Calculated properties

Crystal & Case & Functional & Remark & Thermodynamic energy threshold E_thr at 0 K [eV] \\
\hline
the gas-phase dissociative ionization e⁻ + Si2H5Cl → SiH2ClSiH2 + H⁺ + 2 e⁻ & parent molecule: chlorodisilane & r²SCAN-D4//ωB97X-D3(BJ) & not checked against measurements & 17.17 \\
dissociative electron capture by gaseous SiH3I to give SiH2I + H⁻ & - & r²SCAN-D4//ωB97X-D3(BJ) & not checked against measurements & 2.92 \\